Computed values

DFT (r2SCAN) gives intergranular diffusion of Si along the Σ13 (431)[-111] symmetric tilt grain boundary of bcc Mo (remark: this method missed its lab check) a migration energy of the substitutional silicon–molybdenum vacancy complex along [-111] of 1.09 eV, a migration energy of the substitutional silicon–molybdenum vacancy complex along [2-57] of 1.52 eV, an Em of the Si interstitial/interstitialcy along [-111] of 0.80 eV and an Em of the Si interstitial/interstitialcy along [2-57] of 2.72 eV.